First-principles data

1. gas-phase reaction SiMe3Cl + H2O → SiMe2Cl(OH) + CH4: transition-state theory on PBE0-D3(BJ) (remark: not checked against measurements; the barrier from the reactants' complex may be much higher) log10 of the pseudo-first-order rate constant in s⁻¹ at 100 Pa of co-reactant and 200 °C -16.9, log10 of the pseudo-first-order rate constant in s⁻¹ at 100 Pa of co-reactant and 300 °C -13.5, log10 of the pseudo-first-order rate constant in s⁻¹ at 100 Pa of co-reactant and 400 °C -11.1
2. clean Mo(110), reaction MoO2Cl2 → MoOCl2* + O* at a full inhibitor layer of HCOOH (bound by HCOOH → CHO2* + ½ H2; 7.2 per nm²), at a gas pressure of 10 Pa, in a 1.54 nm² simulation cell: transition-state theory on r2SCAN+rVV10 (remark: not checked against measurements; from a constrained structure, not a true saddle; the adsorbed precursor is ionized, so this holds only at about one per cell; with estimated vibrations) Arrhenius activation energy of the surface reaction starting from the adsorbed state at 400 °C 0.30 eV, lg(A/s⁻¹) for the forward reaction of the adsorbed reactant, T = 400 °C 11.5, log10 of the rate constant from the adsorbed state in s⁻¹ at 400 °C 9.2, log10 of the gross forward rate per site in s⁻¹ at 400 °C, not corrected for the reverse reaction 1.5
3. β-Si3N4(0001) surface with 6.0 NH2/nm² and 6.0 NH/nm², reaction N-H* + Ir(acac)3 → N-Ir(acac)2* + Hacac (first ligand exchange), surface supercell of 1.50 nm²: RPBE//r2SCAN+rVV10 (remark: not checked against measurements; a structure isn't fully relaxed) reactant adsorption energy (negative if bound) 0.32 eV, energy of the separated products relative to the separated reactants 1.65 eV, energy of the separated products relative to the separated reactants, at the best site found 1.93 eV, reaction energy ΔE, separated reactants → adsorbed products (before desorption) 2.32 eV
4. HfO2(-111) (monoclinic, chlorinated surface, 9.2 Cl/nm²), reaction Hf(NMe2)* + Cl* + HNMe2(g) → Hf(NMe2)2* + HCl(g) at a top Hf atom (originally bonded to 4 O and 3 Cl), cell area 1.31 nm²: r2SCAN+rVV10 (remark: not checked against measurements; includes the strain of a crowded layer; may include a rearrangement of the surface) reaction energy for uptake of the ligand 0.87 eV
5. wz-Al0.75Sc0.25N with a cation-site Ga concentration of 16.7%, (0001) film, in-plane biaxial strain +1%, a single quasi-random Al28Sc12Ga8N48 configuration, best (lowest) unconstrained path found for reversing P in 48 f.u.: DFT (r2SCAN) (remark: not checked against measurements) ferroelectric switching barrier 74.9 meV per formula unit
6. aqueous half-reaction [Cu(C2H8N2)(H2O)3]²⁺ + e⁻ ⇌ [Cu(C2H8N2)(H2O)]⁺ + 2 H2O, ligand, in any protonation state: ethylenediamine: ωB97M-V/SMD//B3LYP-D4 with 12 explicit outer waters (remark: the method's mean absolute error on like measurements is 0.19 V) standard-state reduction potential referenced to SHE -0.14 V
7. cubic yttrium oxide (space group Ia-3, #206), oxygen divacancy, charge +1, spin 1/2, about C2 symmetry, nucleus: Y with 5 O at 2.21 to 2.29 Å, 4.15 Å from the atom with the most spin, mean of 2 alike: DD-PBE0 on HSE06 geometries (remark: hardly checked against measurements for such a metal; the orbital term is left out, and may be large; the isotropic part lacks core polarization) ⁸⁹Y isotropic hyperfine coupling constant -18.4 MHz, ⁸⁹Y dipolar hyperfine coupling constant T (A∥ = A_iso + 2T) -3.01 MHz
8. AlH(CH3)Cl adsorbed on the Al/Co-terminated CoAl(110) surface: rev-vdW-DF2 (remark: this method missed its lab check on binding energies; some starts fell apart, so it may be short-lived) G_ads (harmonic), 10 Pa, 200 °C -1.42 eV, G_ads (harmonic), 10 Pa, 300 °C -1.16 eV, G_ads (harmonic), 10 Pa, 400 °C -0.90 eV
9. imidazole adsorbed on α-cristobalite SiO2(101) with 4.9 single silanols per nm², coverage 0.61 per nm², intact: r2SCAN+rVV10 net atoms-in-molecules (Bader) charge on the adsorbate 0.08 e, vacuum level shift upon adsorption -0.16 eV
10. gaseous GeH3(CF3), name: (trifluoromethyl)germane: binary-encounter-Bethe (BEB) theory on Hartree-Fock orbitals with an ωB97M-V threshold (remark: not checked against measurements) total electron ionization cross section at 100 eV 8.07 Å², total electron ionization cross section at 200 eV 6.98 Å², total electron ionization cross section at 500 eV 4.42 Å², total electron ionization cross section at 1000 eV 2.77 Å²
11. unsupported (001) nanosheet comprising 3 cationic layers of orthorhombic Pca21-Hf0.5Zr0.5O2, polar axis c, Hf and Zr in alternate planes, 1×2 cell, with 1 × (O²⁻ added on the positive face and O²⁻ taken off on the negative face) per 53 Å² cell, faces named by its polarization as cut: r2SCAN+rVV10 (remark: not checked against measurements; the film left that phase as it relaxed, and what it became depends on the search) effective coordination number in cation layer 1, counted from the positively polarized surface 4.8, effective coordination number in cation layer 2, counted from the positively polarized surface 5.9, effective coordination number in cation layer 3, counted from the positively polarized surface 4.9
12. interstitial B at the coincidence interface of C54 TiSi2(001) with Ta-terminated WC-type TaN(0001), a single solute atom per 1.38 nm², 7:19 in-plane cell ratio, misoriented by 4.2°, TaN strained -1.2%/-1.8%, shortest axis taken as a and longest as c: DFT (PBEsol) (remark: the same calculation in r2SCAN missed its lab check; an idealized interface, with no sites tried inside the TaN; the conductor would break within itself first) Rice-Wang change in work of separation per solute atom, solute on the TaN fracture surface (negative if embrittling) 0.91 eV
13. O at the symmetric Σ11 (332)[1-10] tilt GB in face-centered cubic Cu, interstitial solute, 3.34×10¹⁴ atoms/cm²: DFT (r2SCAN) smallest distance between an oxygen atom and any copper atom 2.08 angstrom, nearest-neighbor O-O distance (shortest) 2.53 angstrom, Bader charge of the O solute -1.10 e, normal expansion relative to the clean grain boundary 0.06 angstrom
14. hydrogenated amorphous silicon carbide (SiC:H) with 42% H (modelled as Si40C44H60), one CH4 molecule, at one cell's lowest site, centred 2.2 Å from the nearest atom of the undisturbed glass, closest contact H to H 1.89 Å: r2SCAN+rVV10 (remark: not checked against measurements; the glass is a bond-switching model) solution energy (relative to the free gas, negative if bound) 0.09 eV, vibrational zero-point contribution to the solution energy E_sol 0.09 eV
15. bare Cu2O(111), ordered monolayer of the amine C10H6F17N (R-NH2 → RNH2*, R = 1H,1H,2H,2H-perfluorodecyl): optB88-vdW on rev-vdW-DF2 geometries (remark: not checked against measurements; a non-stoichiometric surface may be more stable; a small difference, which magnifies errors; at one density or more, includes a rearrangement of the surface) ΔE per added molecule (2.15 → 3.23 molecules/nm², ΔE < 0 favorable) -3.0 eV
16. unsupported (100) slab of rutile TiO2 (space group P42/mnm) containing 6 cation layers, (2×2) cell, 3 HCl(ads)/54 Å² on each side: r2SCAN+rVV10 (remark: not checked against measurements; sensitive to the arrangement of H) distance between cation planes 1 and 2, counting from the side with the higher vacuum potential 2.305 angstrom, distance between cation planes 2 and 3, counting from the side with the higher vacuum potential 2.308 angstrom, distance between cation planes 3 and 4, counting from the side with the higher vacuum potential 2.297 angstrom, distance between cation planes 4 and 5, counting from the side with the higher vacuum potential 2.310 angstrom, distance between cation planes 5 and 6, counting from the side with the higher vacuum potential 2.304 angstrom
17. the gas-phase reaction BCl2(NEt2) → BCl2 + NEt2: PBE0-D3(BJ) (remark: not checked against measurements) BDE at 298 K 503.3 kJ mol⁻¹, entropy of reaction, ΔS_rxn (T = 298 K, P = 1 bar) 199 J/(mol K)
18. gallium arsenide (GaAs) (space group F-43m, #216), interstitial Cu at the core of the 30° Shockley partial dislocation with Ga core atoms, Burgers vector 1/6⟨112⟩, line along ⟨110⟩, glide plane (111), core structure: glide set, with its core atoms paired along the line, one defect per 16.0 Å of line: HSE06 on r2SCAN geometries (remark: not checked against measurements) equilibrium charge state q at the dislocation core for E_F = E_VBM + E_g/2 1 e, thermodynamically stable defect charge state in bulk, midgap Fermi level 1 e
19. Ir(111)-(2×2) with 0.25 ML of O in fcc sites, C atom (in C4O4W; bonded to O and W, and to Ir of the surface) of reacted W(CO)6 (split into C4O4W (on Ir and O) and 2 × CO (on Ir)), θ = 0.98 nm⁻²: RPBE ΔSCF on r2SCAN+rVV10 geometries (remark: its lab check passed, but had no case like this; other products may be lower) binding energy E_b of the carbon 1s level with respect to the Fermi energy after calibration to one experimental line 285.32 eV
20. rutile-phase TiO2 containing 2 Sc in place of Ti and 1 vacant O site per 8 formula units, lowest arrangement found, (110) film clamped to the lattice of IrO2, space group Imm2, the ideal rutile cell's axes a ≤ b: PBEsol on r2SCAN+rVV10 geometries (remark: this method missed its lab check; for one orientation of the dopants) optical relative permittivity parallel to a 5.74, ion-clamped dielectric constant along b 5.74, optical permittivity ε_∞ along c 6.31
21. gas-phase ion-pair formation e⁻ + Cu(OEt) → Cu⁻ + OEt⁺ (rearranged) + e⁻: r2SCAN-D4//ωB97X-D3(BJ) (remark: not checked against measurements) thermochemical threshold at 0 K 7.68 eV
22. Sc(MeCp)2 adsorbed on Al/Sc-terminated Al3Sc(111): rev-vdW-DF2 minimum adsorbate–surface Sc–Al distance 2.85 angstrom, minimum Sc-Sc bond length between adsorbate and surface 3.65 angstrom, minimum adsorbate–surface C–Sc distance 2.51 angstrom, d_max(C-C) within the adsorbate 1.50 angstrom, longest scandium-carbon bond length in the adsorbate 2.70 angstrom
23. N on O's site in amorphous InGaZnO4: DD-PBE0 (remark: a learned potential made the glass; not checked against measurements, and a related check on crystals missed) standard deviation of the ε(+1/-1) transition level across defect sites 0.23 eV, SD over sites of the (+1/-1) CTL above the VBM 0.24 eV
24. Ag_i in amorphous Ti42Si8N50, relaxed from the largest voids, site-averaged: DFT (r2SCAN) (remark: this method missed its lab check; a learned potential made the glass; the glass settled further at some sites; single hops understate the barrier to diffusion) energy barrier of the most facile single hop 2.03 eV, solution energy at the saddle point of the lowest-barrier hop, relative to bulk Ag 3.02 eV